ScHf5Zr2 (space group Fmm2) by r2SCAN => heat of formation 0.00 eV per atom
monoclinic HfNb3Mn8 (space group Cm, No. 8) by r2SCAN => heat of formation -0.09 eV per atom
tetragonal MgFeIr6 (space group P4/mmm, No. 123) by r2SCAN => heat of formation -0.12 eV per atom
tetragonal Mn4Co3Ni (space group I4/mmm, No. 139) by r2SCAN => heat of formation -0.18 eV per atom
cubic K2NiCl6 (space group Fm-3m, No. 225) by r2SCAN+U+rVV10 => heat of formation -1.31 eV per atom
monoclinic NbON (space group P2_1/m, No. 11) by r2SCAN => heat of formation -1.92 eV per atom
monoclinic Y6GeP2Se3 (space group C2/m, No. 12) by r2SCAN => heat of formation -1.91 eV per atom
rhombohedral In3Te2 (space group R-3m, No. 166) by r2SCAN+rVV10 => heat of formation -0.34 eV per atom